| Compound | Space group | Method | Compression modulus [GPa] |
|---|---|---|---|
| Ga5N3P2 | R3m | PET-OMat-S (machine-learned potential) | 107 |
| orthorhombic Sc₃Zr₃Ru₃CuPt₂ | No. 44 | PET-OMat-S (machine-learned potential) | 147 |
| rhombohedral SrIn₂P₂ | No. 166 | PBEsol | 56 |
| rhombohedral Mo₃CP₂ | No. 155 | r2SCAN | 259 |